{"compound": "ZrRuP", "space_group": "Pnma", "system": "(001) surface, 10.9 Å film", "method": "GGA-PBEsol", "density of states within about 0.2 eV of the Fermi level [states/eV per atom]": 0.769}
{"compound": "Ge4S2SeTe", "space_group": "#6", "method": "r2SCAN+rVV10", "lattice constant a [Å]": 4.548, "lattice constant b [Å]": 3.800, "lattice constant c [Å]": 10.96, "β of the conventional cell [°]": 90.17}
{"compound": "TaNbN", "space_group": "P31m", "system": "neutral N vacancy (site 2 of 2), 27-atom cell, from the pure elements", "method": "WC", "remark": "doubtful: it includes the strain energy of another functional's geometry", "formation energy [eV]": 4.4}
{"compound": "WHfTiVO8", "space_group": "#3", "method": "TPSS", "net magnetic moment [μB per atom]": 0.2}
{"compound": "GaAl2PAs2", "space_group": "#44", "system": "(010) slab, thickness t = 6.0 Å", "method": "LAK", "electron affinity [eV]": 4.7}
{"compound": "NaYS2", "space_group": "R-3m", "system": "(11-20) surface, 5.9 Å film", "method": "HSE06@PBE", "ionization potential [eV]": 5.2}
{"compound": "NbWTe4", "space_group": "#187", "system": "Va_Te⁰ defect (next to 3 W), 24-atom host supercell", "method": "GGA-PBEsol", "remark": "doubtful", "density of states within about 0.4 eV of the Fermi level [states/eV per atom]": 0.553}
{"compound": "WVO4", "space_group": "#31", "method": "SCAN", "net magnetic moment [μB per atom]": 0.3}
{"compound": "InGaAl2O6", "space_group": "#8", "method": "SevenNet-l3i5 (machine-learned potential)", "bulk modulus [GPa]": 151}
{"compound": "MgZnO2", "space_group": "P3m1", "system": "neutral Li interstitial, under +1.5% of biaxial strain in the (0001) plane, 36-atom cell, from the pure elements", "method": "SevenNet-l3i5 (machine-learned potential)", "formation energy [eV]": 0.1}
{"compound": "PdPt5GeSi5", "space_group": "#99", "system": "Va_Si⁰ defect (site 3 of 5), 48-atom host supercell", "method": "r2SCAN+D3(BJ)-ATM", "density of states within about 0.4 eV of the Fermi level [states/eV per atom]": 0.151}
{"compound": "CaZn2Sb2", "space_group": "#164", "system": "(10-11) slab, thickness t = 6.9 Å", "method": "GGA-PBE", "surface energy [J/m²]": 0.3}
{"compound": "CoRuCu2Al8", "space_group": "I4/mmm", "method": "r2SCAN meta-GGA", "density of states within about 0.4 eV of the Fermi level [states/eV per atom]": 0.488}
{"compound": "NaAgO", "space_group": "I4/mmm", "system": "(110) surface, 6.6 Å film", "method": "GGA-PBEsol", "mean distance to the nearest neighbour [Å]": 2.126, "distance between the film's outermost nuclei [Å]": 4.471, "shortest distance between two atoms [Å]": 2.032}
{"compound": "Li6CdTl5", "space_group": "#156", "system": "Sn_Tl defect (site 5 of 5), 1-in-15 replacement", "method": "GGA-PBE", "density of states within about 0.4 eV of the Fermi level [states/eV per atom]": 0.333}
{"compound": "VCrSe2", "space_group": "#164", "system": "(10-10) slab, thickness t = 12.6 Å", "method": "GGA-PBEsol", "remark": "not the ground state; doubtful", "mean distance to the nearest neighbour [Å]": 2.488, "distance between the film's outermost nuclei [Å]": 11.41, "shortest distance between two atoms [Å]": 2.393}
{"compound": "wurtzite GaAs", "system": "(10-10) slab, thickness t = 7.0 Å", "measured": "GaAs (F-43m): ionisation energy = 5.47 eV (vacuum-cleaved surface)", "method": "GGA-PBEsol", "ionization potential [eV]": 5.0}
{"compound": "hcp Zn", "measured": "a = 2.664, c = 4.945 Å (hcp, 298 K), density = 7.14 g/cm³ (hexagonal close-packed)", "method": "GGA-PBEsol", "lattice constant a [Å]": 2.609, "lattice constant c [Å]": 4.815, "density [g/cm³]": 7.649, "mean distance to the nearest neighbour [Å]": 2.609, "mean distance from Zn to its 12 nearest neighbours [Å]": 2.725}
{"compound": "GeC7", "space_group": "#215", "method": "DFT-LDA", "formation energy [eV per atom]": 0.7}
{"compound": "zinc-blende BP", "space_group": "F-43m", "system": "neutral B vacancy, 54-atom cell, B-rich", "method": "r2SCAN meta-GGA", "remark": "doubtful", "formation energy [eV]": 4.0}
{"compound": "Sb4S3Te3", "space_group": "Cm", "system": "sheet, 1 layer", "method": "HSE06@PBE", "calculated band gap [eV]": 1.0}
{"compound": "Al4Ga2Te3Se3", "system": "two-dimensional structure", "method": "GGA-PBE", "remark": "doubtful", "electron affinity [eV]": 3.6}
{"compound": "PbSiCTe", "system": "Va_Pb⁰ defect in a sheet, 36-site supercell, all Δμ = 0 relative to the elemental phases", "method": "MACE-MPA-0 (machine-learned potential)", "formation energy [eV]": 2.1}
{"compound": "CdZnO2", "space_group": "#31", "method": "r2SCAN meta-GGA", "volume [Å³ per atom]": 14}
{"compound": "In2GaAlP4", "space_group": "#8", "system": "(010) slab, thickness t = 10.0 Å", "method": "r2SCAN meta-GGA", "mean distance to the nearest neighbour [Å]": 2.396, "distance between the film's outermost nuclei [Å]": 8.592, "shortest distance between two atoms [Å]": 2.314}
{"compound": "SnSi4C3Ge2", "space_group": "R3m", "system": "(11-20) surface, 7.0 Å film", "method": "WC", "density of states within about 0.2 eV of the Fermi level [states/eV per atom]": 0.209}
{"compound": "InGa4As3Sb2", "space_group": "Cm", "system": "(010) surface, 4.2 Å film", "method": "DFT-LDA", "calculated band gap [eV]": 1.2}
{"compound": "GeSi3C3Sn", "space_group": "#25", "method": "GGA-PBE", "lattice constant a [Å]": 3.143, "lattice constant b [Å]": 7.385, "lattice constant c [Å]": 4.778}
{"compound": "epsilon-In2S3", "system": "(0001) slab, thickness t = 8.8 Å", "method": "GGA-PBEsol", "electron affinity [eV]": 5.1}
{"compound": "MgZn5O6", "space_group": "#146", "system": "Va_O⁰ defect (site 3 of 4), 24-site supercell, all Δμ = 0 relative to the elemental phases", "method": "SevenNet-0 (machine-learned potential)", "formation energy [eV]": 4.6}
{"compound": "Hf3Ti3Cr2N8", "space_group": "#71", "method": "vdW-DF2", "remark": "doubtful: it includes the strain energy of another functional's geometry", "formation energy [eV per atom]": -1.5}
{"compound": "fluorite-type LuH2", "space_group": "Fm-3m", "system": "Ti substituting for Lu, 1 in 8", "method": "r2SCAN meta-GGA", "substitution energy [eV]": 1.2}